First-principles data

## orthorhombic TiNbSi₄ (Amm2)
DFT (PBE) results
remark: doubtful: it includes the strain energy of another functional's geometry
E_f: -0.48 eV atom⁻¹

## SrHfNi2Bi2 (R3m)
revTPSS results
remark: doubtful: it includes the strain energy of another functional's geometry
E_f: -0.39 eV atom⁻¹

## NbMo5 (Cmmm)
PET-MAD-S 1.6 (machine-learned potential) results
E_f: -0.02 eV atom⁻¹

## cubic Ga₄P₃N (P-43m)
r2SCAN meta-GGA results
remark: doubtful: it includes the strain energy of another functional's geometry
E_f: -0.39 eV atom⁻¹

## monoclinic HfSn₃Se₈ (P2/m)
DFT-LDA results
remark: doubtful: it includes the strain energy of another functional's geometry
E_f: -0.56 eV atom⁻¹

## monoclinic InGaO₃ (Cm)
DFT (PBE) results
remark: doubtful: it includes the strain energy of another functional's geometry
E_f: -1.60 eV atom⁻¹

## Ba3In2O6 (I4/mmm)
DFT (PBEsol) results
E_f: -2.27 eV atom⁻¹

## alpha-Mg3Bi2 (P-3m1)
r2SCAN meta-GGA results
E_f: -0.29 eV atom⁻¹
measured: formation enthalpy = -132 kJ/mol (298 K, Knudsen effusion mass spectrometry)

## CaAl2PbSi (P3m1)
PET-OMAD-S (machine-learned potential) results
E_f: -0.16 eV atom⁻¹

## tetragonal Sr₂CoMnO₅ (P4/mmm)
DFT (PBE) results
E_f: -2.07 eV atom⁻¹

## Sr3ZrTi2O9 (Cmmm)
DFT (PBEsol) results
remark: doubtful: it includes the strain energy of another functional's geometry
E_f: -3.26 eV atom⁻¹

## tetragonal ordered InP₀.₆Sb₀.₄ (I-4m2)
r2SCAN meta-GGA results
remark: doubtful: it includes the strain energy of another functional's geometry
E_f: -0.27 eV atom⁻¹

## rhombohedral ordered Ga₀.₅Al₀.₅Sb (R3m)
DFT (PBE) results
E_f: -0.16 eV atom⁻¹

## tetragonal NaScHgCd (P4mm)
PET-OMat-S (machine-learned potential) results
E_f: -0.22 eV atom⁻¹

## Na2Li2BaSr3H12 (P-4m2)
SevenNet-l3i5 (machine-learned potential) results
E_f: -0.37 eV atom⁻¹

## rhombohedral Cs₂In₂Br₃F₃ (R3m)
PET-MAD-S 1.6 (machine-learned potential) results
E_f: -2.11 eV atom⁻¹